Calculated properties

tetragonal W2FePt9 in P4/mmm by PBEsol+SOC => density of states within about 0.4 eV of the Fermi level 1.049 states/eV per atom, largest spin moment on one atom 3.148 μB, largest orbital moment on one atom, in size 0.075 μB
V5W3Pd4 in Imm2 by DFT-r2SCAN (remark: doubtful: the average over energy may be far from the value at the Fermi level itself, and can even change the other way) => density of states within about 0.4 eV of the Fermi level 0.786 states/eV per atom
orthorhombic AgCu2GaS4 in Pmn2_1, -1% uniaxial strain along [001] by r2SCAN-L => density of states within about 0.4 eV of the Fermi level 0.698 states/eV per atom
tetragonal Pt5NiSb in P4/mmm by vdW-DF => density of states within about 0.4 eV of the Fermi level 1.037 states/eV per atom, largest spin moment on one atom 0.633 μB
Hf3ZrSe8 in Pmmm by LAK => density of states within about 0.4 eV of the Fermi level 0.243 states/eV per atom
monoclinic Ti2V4MoWSi4 in Cm by HISS+SOC => density of states within about 0.4 eV of the Fermi level 0.397 states/eV per atom
orthorhombic Ti2Rh2Co2ZnAl in Imma by DFT-r2SCAN => density of states within about 0.4 eV of the Fermi level 0.556 states/eV per atom, energy relative to the P-4m2 order -10.21 meV/atom
orthorhombic Ag2ZnSiS2Te2 in Fmm2 by DFT-PBEsol => density of states within about 0.4 eV of the Fermi level 0.078 states/eV per atom
hexagonal Nb2Fe3Co in P6_3/mmc, at 12 GPa by PBEsol+SOC => density of states within about 0.4 eV of the Fermi level 1.269 states/eV per atom, largest spin moment on one atom 0.780 μB, largest orbital moment on one atom, in size 0.018 μB
tetragonal Sc8Fe2InGa5 in I4/mmm by AM05 => density of states within about 0.4 eV of the Fermi level 0.553 states/eV per atom
trigonal In3Al3P5Sb in P3m1, -1.5% biaxial strain in the (10-10) plane by DFT-r2SCAN => density of states within about 0.4 eV of the Fermi level 0.065 states/eV per atom, energy relative to the unstrained cell 4.739 meV/atom, mean in-plane stress, positive in tension -2.107 GPa
orthorhombic CdPbAs2 in Ama2 by DFT-PBEsol => density of states within about 0.4 eV of the Fermi level 0.207 states/eV per atom
trigonal TiTa3Co8 in P3m1 by DFT-PBEsol => density of states within about 0.4 eV of the Fermi level 1.394 states/eV per atom, spin polarisation near the Fermi level -6.36 %, largest spin moment on one atom 0.391 μB
monoclinic Ba3Al2GeSi in C2/m by optPBE-vdW => density of states within about 0.4 eV of the Fermi level 0.491 states/eV per atom, energy relative to the Imm2 order -0.319 meV/atom
GaB5P6 in P3m1, +3% biaxial strain in the (10-10) plane, other dimensions held by MS-B86bl => density of states within about 0.4 eV of the Fermi level 0.061 states/eV per atom
hexagonal ZrMn6GaPb5 in P-6m2 by vdW-DF-cx (remark: not the ground state) => density of states within about 0.4 eV of the Fermi level 0.655 states/eV per atom, spin polarisation near the Fermi level -6.97 %, largest spin moment on one atom 2.359 μB
orthorhombic Au7AgCuSn3 in Imm2 by HISS => density of states within about 0.4 eV of the Fermi level 0.262 states/eV per atom
cubic HfB12 in Fm-3m by WC+SOC => density of states within about 0.4 eV of the Fermi level 0.099 states/eV per atom
NbCu2CoAl2 in Pmma, -1% uniaxial strain along [010] by DFT (LDA) => density of states within about 0.4 eV of the Fermi level 0.538 states/eV per atom, energy relative to the unstrained cell 0.300 meV/atom, uniaxial stress, positive in tension -0.843 GPa
triclinic V2MoSe6 in P1, Cm order by rVV10 => density of states within about 0.4 eV of the Fermi level 0.501 states/eV per atom, energy relative to the C2/m order 11.28 meV/atom
monoclinic V2CrRh5 in Cm by r2SCAN+rVV10 => density of states within about 0.4 eV of the Fermi level 0.895 states/eV per atom, spin polarisation near the Fermi level 12.11 %, largest spin moment on one atom 2.692 μB
trigonal Cr4ZrSe8 in P-3m1, no spin by r2SCAN-L => density of states within about 0.4 eV of the Fermi level 1.295 states/eV per atom
SnC9Si2 in P-4m2, +3.6% uniaxial strain along [110], other dimensions held by DFT-PBEsol => density of states within about 0.4 eV of the Fermi level 0.061 states/eV per atom, energy relative to the unstrained cell 14.45 meV/atom, uniaxial stress, positive in tension 15.25 GPa
tetragonal Ca7Sb3O2 in I4/mmm by HISS => density of states within about 0.4 eV of the Fermi level 0.296 states/eV per atom
trigonal Mg4Sn2STe5 in P3m1 by optB88-vdW => density of states within about 0.4 eV of the Fermi level 0.049 states/eV per atom
orthorhombic VGa2O4 in Imma by DFT-PBEsol => density of states within about 0.4 eV of the Fermi level 0.192 states/eV per atom, spin polarisation near the Fermi level 49.40 %
trigonal NaPb3Ta2O9 in P-3m1 by DFT-HSE06 => density of states within about 0.4 eV of the Fermi level 0.564 states/eV per atom
RuIrNi3Al5 in P1 by DFT-r2SCAN => density of states within about 0.4 eV of the Fermi level 0.508 states/eV per atom
tetragonal ScCu4P2 in P4_2/mnm by DFT (LDA) => density of states within about 0.4 eV of the Fermi level 0.286 states/eV per atom
hexagonal VSe2 in P6_3mc, on the lattice of TaSe2 by DFT (LDA) => density of states within about 0.4 eV of the Fermi level 0.612 states/eV per atom, spin polarisation near the Fermi level -23.35 %, largest spin moment on one atom 0.741 μB
tetragonal Pb2YFe3O8 in P4/mmm, on the lattice of Ba2YFe3O8 by GAM => density of states within about 0.4 eV of the Fermi level 0.260 states/eV per atom, spin polarisation near the Fermi level -52.70 %, largest spin moment on one atom 3.959 μB
tetragonal FeCo15Ni4 in P4/mmm by MS-B86bl => density of states within about 0.4 eV of the Fermi level 0.870 states/eV per atom, spin polarisation near the Fermi level -65.59 %, largest spin moment on one atom 2.794 μB